DFT results

Task: estimate the mBEEF result for Ta4ZrNbW2Co4 (Amm2, orthorhombic) (+1.5% biaxial (001) strain at constant perpendicular cell length).
Answer: density of states within about 0.4 eV of the Fermi level 0.933 states/eV per atom

Q: What does PBEsol give for B3 BeSe ((111) plane strained biaxially by +1.2%)?
A: The calculated band gap is 2.42 eV.
Measurements on unstrained BeSe (F-43m) find a band gap of 4.2 eV.

Q: What does HSE06 give for CsRb2K3TeS2Se3 (P1, triclinic)?
A: The mean distance from Cs to its 12 nearest neighbours is 4.045 Å.

Task: estimate the r2SCAN result for ordered Mg0.5Zn0.5Ti (P4mm, tetragonal) (remark: doubtful).
Answer: electrons' mean free path at 300 K 2.749 nm

Task: estimate the HSE06 result for Be2PbZnTe4 (P3m1, trigonal).
Answer: formation energy -0.38 eV/atom

Q: What does MS0 give for ordered CdSn0.5Si0.5Bi2 (I-4, tetragonal) (remark: doubtful: it includes the strain energy of another functional's geometry)?
A: The formation energy is 0.17 eV/atom.

Q: What does PBEsol give for MnSi2 (P4/mmm, tetragonal)?
A: The volume is 12.7 Å³/atom.

Task: estimate the PET-MAD-S 1.6 (machine-learned potential) result for MoPAs (Cmc21, orthorhombic).
Answer: volume 16.0 Å³/atom